Formula, Space group, System, Method, Remark, γ_surf [J m-2], experiment
(0001)-oriented hcp cobalt metal surface, "P6_3/mmc, #194", d_slab = 5.9 Å, SevenNet-0 (machine-learned potential), -, 1.93, "Co (β (HCP), P63/mmc): mean surface energy 2.1 J/m²"
vacancy-ordered double perovskite Cs2SnCl6, Fm-3m, "(110) surface, 7.3 Å film", vdW-DF-cx, doubtful: it includes the strain energy of another functional's geometry, 0.23, -
(001)-oriented CaAg surface, "Cmcm, #63", d_slab = 18.3 Å, MACE-MPA-0 (machine-learned potential), -, 0.59, -
(110)-oriented rock-salt hafnium(IV) carbide surface, -, d_slab = 8.1 Å, LDA (VWN), doubtful: it includes the strain energy of another functional's geometry, 4.08, "HfC (phase not stated): mean surface energy 1.825 J/m² (1773 K, multiphase equilibrium)"
(010)-oriented Cd2ZnSSe2 surface, "Cm, #8", d_slab = 4.2 Å, PET-OMAD-S (machine-learned potential), -, 0.31, -
(110)-oriented zinc-blende tantalum(IV) carbide surface, -, d_slab = 6.7 Å, LDA, -, 2.54, TaC (phase not stated): mean surface energy 1.29 J/m² (1373 K)
(11-20)-oriented ZrSiC2 surface, "R3m, #160", d_slab = 9.9 Å, GGA-PBEsol, -, 1.33, -
(100)-oriented Ni3Fe surface, "I4/mmm, #139", d_slab = 5.3 Å, LDA, -, 3.37, -
(001)-oriented rock-salt niobium(IV) carbide surface, "Fm-3m, #225", d_slab = 13.3 Å, GGA-PBEsol, -, 1.62, NbC (Fm-3m): mean surface energy 2.35 J/m²
(0001)-oriented 4H hexagonal metallic silver surface, -, d_slab = 16.9 Å, MACE-MPA-0 (machine-learned potential), -, 0.70, Ag (Fm-3m): mean surface energy 1.14 J/m² (crystal-vapour)
(11-20)-oriented AlZr surface, "P-6m2, #187", d_slab = 10.8 Å, r²SCAN, doubtful: it includes the strain energy of another functional's geometry, 1.26, -
(100)-oriented Ni2AlBi surface, "Pmn2_1, #31", d_slab = 7.9 Å, LDA, -, 1.35, -
(11-20)-oriented Al3P2As surface, "P3m1, #156", d_slab = 9.8 Å, r²SCAN+D3(BJ), doubtful: it includes the strain energy of another functional's geometry, 1.11, -
(11-20)-oriented CrMnTe2 surface, "R3m, #160", d_slab = 8.9 Å, GGA-PBE, -, 0.27, -
(001)-oriented columbite titanium(IV) oxide surface, -, d_slab = 4.9 Å, SevenNet-0 (machine-learned potential), -, 0.74, "TiO2 (rutile, P42/mnm): mean surface energy 2.2 J/m² (anhydrous surface)"
(11-20)-oriented MgZnO2 surface, "R3m, #160", d_slab = 6.5 Å, r²SCAN, -, 1.32, -